DFT results

NiEu2BaO5 [Immm, No. 71], lanthanum substitutional on barium, substitution level 1/4; r2SCAN; DOS near EF (about ±0.4 eV) 0.471 states/eV per atom; spin polarization near the Fermi level 99.47 %; largest on-site spin moment 6.094 Bohr magnetons
PtSrAs [P-6m2, No. 187], (11-20) surface plane, t_film = 4.3 Å; PBEsol; E_surf 0.9 J m-2
Ba2Pd2LiAgZn2 [Pm]; LDA; DOS near EF (about ±0.4 eV) 0.478 states/eV per atom
CoTiSi [P-62m, No. 189], indium substitutional on titanium, substitution level 1/9; rMS-RPBEl (remark: doubtful: the average over energy may be far from the value at the Fermi level itself, and can even change the other way); DOS near EF (about ±0.4 eV) 0.660 states/eV per atom
Sc5SiS5 [C2/m, No. 12]; r2SCAN; DOS near EF (about ±0.4 eV) 0.218 states/eV per atom
Y3NbO7 [C2221]; LDA; electron effective mass m* 1.07 m_e
Al4Cu5 [I4/mmm, No. 139], (110) surface plane, t_film = 22.2 Å; PBEsol (remark: doubtful); DOS near EF (about ±0.2 eV) 0.328 states/eV per atom
In2Pt [Fm-3m, No. 225], tantalum substitutional on indium, 12.5% Ta doping; PBEsol (remark: doubtful: the k-mesh, or the interpolation on it, may be too coarse); DOS near EF (about ±0.4 eV) 0.403 states/eV per atom
ordered Cu2Te0.5Se2.5 [Pmmn, No. 59], bismuth substitutional on selenium (next to 4 Cu), substitution level 1/20; r2SCAN+rVV10 (remark: doubtful: it includes the strain energy of another functional's geometry); substitution energy 1.1 eV
ZrLa2SrO6 [R3, No. 146]; PBEsol; elastic modulus C13 66.77 GPa; elastic modulus C33 116.8 GPa; elastic modulus C44 45.53 GPa; VRH Poisson's ratio 0.312
WTiO5 [Pmm2, No. 25]; HSE06; calculated maximum bandgap in the neighbourhood of the Fermi energy 1.401 eV; calculated HOMO-LUMO gap 1.401 eV
ordered In0.6Ga0.4P0.8Sb0.2 [R3m, No. 160]; HSE06; calculated band-gap energy 0.0 eV
W6V2CN7 [P3m1, No. 156]; PBEsol; DOS near EF (about ±0.4 eV) 0.431 states/eV per atom
CoTeBr [C2/m, No. 12], freestanding sheet, 3L; HSE06; calculated band-gap energy 1.5 eV
ordered In0.75Al0.25P0.5As0.5 [Fmm2, No. 42]; PBEsol; average volume per atom 25 Å³/atom
Co3Rh [P4/mmm, No. 123]; MACE-MPA-0 (machine-learned potential); Voigt–Reuss–Hill shear modulus 104.7 GPa; modulus of elasticity (Hill average) 269.7 GPa; elastic modulus C11 366.9 GPa; elastic modulus C12 88.89 GPa; elastic modulus C13 178.5 GPa; elastic modulus C33 282.2 GPa
MgPd2Cu [Fm-3m], (110) surface, 6.4 Å film; r2SCAN+SOC; work function 4.4 eV
Y3Co2Sn3 [C2/m], (010) surface, 8.6 Å film; PBEsol; DOS near EF (about ±0.2 eV) 0.913 states/eV per atom
3R-AlCuO2, (11-20) surface plane, t_film = 7.1 Å; r2SCAN-L (remark: doubtful: it includes the strain energy of another functional's geometry); E_surf 1.5 J m-2
Al2ZnW [I-4m2, No. 119]; r2SCAN; average volume per atom 14 Å³/atom
Sn3Si4C3 [Cm, No. 8], neutral carbon on the silicon site (next to 4 Si), simulation box of 30 atoms; HISS; DOS near EF (about ±0.4 eV) 0.160 states/eV per atom
Ni9Al3C [P4/mmm]; vdW-DF-cx; DOS near EF (about ±0.4 eV) 0.607 states/eV per atom
HgCd2O3 [R-3m, No. 166]; MACE-MPA-0 (machine-learned potential); wavenumber of the lowest-lying optical phonon at the Brillouin zone centre (negative if imaginary) 59.83 cm-1
Cu2AgAu4 [Pbam, No. 55], lithium substitutional on gold (12-fold site), substitution level 1/16; SevenNet-0 (machine-learned potential); substitution energy -1.0 eV
ZrHf5N6 [Cm, No. 8]; r2SCAN; cell parameter a 12.16 Å; cell length b 3.151 Å; c lattice constant 7.707 Å
lithium azide (LiN3) [C2/m], (010) surface, 11.5 Å film; TASK; CBM depth below vacuum 1.0 eV
Nb2IrPdSi2 [Pmc21], Zn substituting for Si (site 1 of 2), 1 in 8; r2SCAN; DOS near EF (about ±0.4 eV) 0.427 states/eV per atom
NbTi4Zr2N7 [R-3m, No. 166]; PET-OMAD-S (machine-learned potential); elastic modulus C44 189.9 GPa; VRH Poisson's ratio 0.264
AlGa6As4Sb3 [Cm, No. 8], neutral gallium on the arsenic site (site 1 of 4), simulation box of 42 atoms; r2SCAN (remark: doubtful: the moment doesn't fit the electron count, so bands are partly filled on this k-mesh); net spin magnetisation per cell 0.629 Bohr magnetons; largest on-site spin moment 0.071 Bohr magnetons
Pd8Fe2Sb [C2/m, No. 12], (110) surface plane, t_film = 7.6 Å; r2SCAN; DOS near EF (about ±0.2 eV) 0.572 states/eV per atom; spin polarization near the Fermi level -36.02 %; largest on-site spin moment 3.487 Bohr magnetons
Ti6RuCu5 [Cmm2], (010) surface, 19.6 Å film; r2SCAN+rVV10; DOS near EF (about ±0.2 eV) 0.749 states/eV per atom
RuVTiSi2 [Pmc21, No. 26]; r2SCAN; average volume per atom 14 Å³/atom